Calculated properties

With HSE06, we obtain for a (100)-oriented film of Ca$_2$AgIn (parent-cubic {110} orientation, thickness of about 10 Å, with replacement of the outermost calcium by barium) a near-Fermi-level density of states (DOS, window half-width ≈ 0.2 eV) of 0.547 states/eV per atom.
Calculations on a neutral vacant platinum site (Va$_\text{Pt}$) (site 1 of 4) in tetragonal Fe$_2$Pt$_9$Zn (P4/mmm) (48-atom supercell) with r2SCAN yield a mean outward relaxation of the nearest neighbours around the defect of -0.053 Å and a maximum change in position of a host atom of 0.086 Å.
With BLYP, we obtain for the (001) surface of MoSi2 (Pnma) (8.4 Å film) a computed electronic band gap of 0.00 eV.
With PBEsol+SOC, we obtain for Cu substituting for Zn in ZnTa2N4 (I41/amd) (1 in 4) a computed E$_{gap}$ (HOMO-LUMO) of 0.000 eV.
With r2SCAN, we obtain for the neutral oxygen interstitial (O$_\text{i}$) in tetragonal SrNi$_4$SbAs$_2$ (P4/mmm) (32-atom supercell) a near-Fermi-level density of states (DOS, window half-width ≈ 0.4 eV) of 0.675 states/eV per atom.
Calculations on Mg2PtSn (P4/mmm) with HSE06 yield a computed electronic band gap of 0.00 eV.
Calculations on a (11$\bar{2}$0)-oriented hexagonal TiNb$_2$N$_3$ surface (P$\bar{6}$m2) (4.4 Å thick layer) with HSE06 yield a WF of 3.83 eV.
With PBEsol, we obtain for orthorhombic LaZn$_2$GaGe (Imm2) a near-Fermi-level density of states (DOS, window half-width ≈ 0.2 eV) of 0.283 states/eV per atom.